Computed values

Within r²SCAN shifted to the HSE06 gap, Cu1 Pb1 S3 Y1 (space group Pnma, #62) is found to have a refractive index along the a axis at 589 nm of 3.08, an index of refraction for b-polarized light (589 nm) of 3.17 and a n (E ∥ c, λ = 589 nm) of 3.07.
C4H2CoN2O5S (space group P21, #4) was studied in r²SCAN+rVV10, where its average Bader volume of Co equals 9.1 Å3, its average Bader volume of C equals 6.6 Å3, its average Bader volume of O equals 15.6 Å3, its average Bader volume of N equals 13.0 Å3, its average Bader volume of H equals 1.5 Å3 and its average Bader volume of S equals 18.7 Å3.
Within r²SCAN+rVV10, Ag1 Au1 Sn2 Te4 (space group P2/m, #10) is found to have an Ag 4d partial density of states at the Fermi level per eV per Ag atom of 0.070, an Au 5d partial density of states at the Fermi level per eV per Au atom of 0.22, a Sn 5s partial density of states at the Fermi level per eV per Sn atom of 0.14, a Sn 5p partial density of states at the Fermi level per eV per Sn atom of 0.12, a Te 5s partial density of states at the Fermi level per eV per Te atom of 0.017 and a Te 5p partial density of states at the Fermi level per eV per Te atom of 0.38.
Co2 Ga1 La2 (space group Immm, #71) was studied in DFT-r2SCAN, where its magnetic moment equals 0.00 μB/atom.
Cr1 Hf2 Zn1 (space group P4/mmm, #123) was studied in DFT-r2SCAN, where its average spin moment per Cr atom including induced moments equals 1.48 μB.
Al6 Ga1 Zn5 (space group P2/m, #10) was studied in DFT-r2SCAN, where its reflectance at a wavelength of 450 nm equals 87 %, its reflectance at a wavelength of 550 nm equals 83 %, its reflectance at a wavelength of 633 nm equals 75 % and its reflectance at a wavelength of 650 nm equals 74 %.
Within DFT-r2SCAN, Se1 Si64 (space group P-43m, #215) is found to have an electric field gradient Vzz at Se of 0.00 ×10²¹ V/m².
Au1 Cs3 Pb4 (space group Pmmn, #59) was studied in DFT-r2SCAN, where its distance to the convex hull equals 0.0 meV/atom, its cohesive energy equals 2.49 eV per atom, its volumetric mass density equals 6.47 g/cm3 and its heat of formation with spin-orbit effects included equals -0.413 eV per atom.
Mg2CdBr6·12H2O (space group R-3, #148) was studied in r²SCAN+rVV10 shifted to the HSE06 gap, where its static index of refraction (electronic only) equals 1.65, its electronic dielectric constant equals 2.71, its refractive index n (λ = 589 nm) equals 1.67, its optical anisotropy Δn in the long-wavelength limit equals 0.015, its birefringence Δn at 589 nm equals 0.016 and its Abbe number (νd) equals 37.
As1 Au6 Si1 Sr2 (space group Pmmn, #59) was studied in DFT-r2SCAN, where its average net Bader charge per Sr atom equals 1.50 e, its average net Bader charge per Au atom equals -0.66 e, its average net Bader charge per Si atom equals 1.07 e and its average net Bader charge per As atom equals -0.11 e.
Within DFT-r2SCAN, Al1 Cr2 W1 (space group Fm-3m, #225) is found to have a Cr–Al nearest-neighbor distance of 2.61 Å and a W–Cr nearest-neighbor distance of 2.61 Å.
Within DFT-r2SCAN, Al3 Mg1 Zn1 (space group P21/m, #11) is found to have a Zn quadrupolar coupling magnitude of 10.3 MHz and a frequency of the uppermost Zn NQR line of 2.78 MHz.
Within DFT-r2SCAN, Al1 Mo1 Ni14 (space group P4/mmm, #123) is found to have a Mo local moment of -0.06 μB and an Al local moment of -0.03 μB.
Mg2RhBi (space group P4/mmm) was studied in DFT-r2SCAN, where its Rh 4d partial density of states at the Fermi level per eV per Rh atom equals 0.40, its Bi 6s partial density of states at the Fermi level per eV per Bi atom equals 0.032 and its Bi 6p partial density of states at the Fermi level per eV per Bi atom equals 0.54.
Within r²SCAN+rVV10, Ce1 La1 Pt2 Sb2 (space group P3m1, #156) is found to have a μ0M of 0.082 T and a spin polarization of the density of states at the Fermi level of 29 %.
CrMnCoSi (space group F-43m) was studied in DFT-r2SCAN, where its Cr local moment equals 2.22 μB, its Mn local moment equals -1.54 μB and its Co local moment equals 1.31 μB.